r2SCAN with semicore states gives a Zn atom (bonded to 4 O at 1.87 to 2.09 Å) in amorphous In-Ga-Zn oxide (In:Ga:Zn = 1:4:1) (defect-free, quenched sample 5) (remark: such values missed their lab check; a learned potential made the glass) a C_Q (e²qQ/h) of ⁶⁷Zn of 26.2 MHz.

ωB97X-D3(BJ) gives the reactant adduct in the vapor-phase protolysis step AlCl2F + HF → AlClF2 + HCl (singlet) a r(H–Cl) for the bond made in the reaction of 3.69 angstrom and a H-Cl Mayer bond order (bond formed by the reaction) of 0.00.

LAK on r2SCAN geometries gives a Zn atom (neighbours O at 1.95, 1.96 and 1.98 Å; nearest metal Zn at 2.70 Å; 2.43 Å from the defect) at an O vacancy holding one H (charge 0; as H on metal; the missing O was bonded to 4 Zn; nearest metals Zn at 1.8 Å, Zn at 1.9 Å, Zn at 2.1 Å, Zn at 2.4 Å and Zn at 3.6 Å) in amorphous Ga-Zn oxide (Ga:Zn = 1:5) (remark: a learned potential made the glass; this form is never the stable one in HSE06) an atomic s spin population ρs in the PAW sphere of 0.027 electrons, a spin-up minus spin-down p occupancy of the atom's PAW sphere of 0.036 electrons and a net spin of d character in the atom's projector augmented-wave sphere of 0.017 electrons.

HSE06 on r2SCAN geometries gives an In atom (bonded to 4 O; to 5 O without the defect; 2.61 Å from the defect) at an O vacancy (charge +2; the missing O was bonded to 2 In and 1 Ga; nearest metals In at 1.6 Å, Ga at 2.6 Å, In at 2.6 Å, Ga at 3.1 Å and Ga at 3.6 Å) in indium gallium oxide (amorphous, 1 In per 2 Ga) (remark: such values missed their lab check, which had only other elements; a learned potential made the glass; includes a lasting rearrangement of the glass) an indium-115 quadrupolar coupling C_Q of -292 MHz.